Calculated properties

diamond cubic Si (space group Fd-3m), Au on Si's site, charge 0, spin 1/2, about C1 symmetry, nucleus: Si with 3 Si at 2.30 to 2.36 Å and 1 Au at 2.38 Å, 3.95 Å from the atom with the most spin by DD-PBE0 on HSE06 geometries (remark: not the lowest state that a search found; the ground state is unsure) → local spin population from Voronoi analysis 0.042 electrons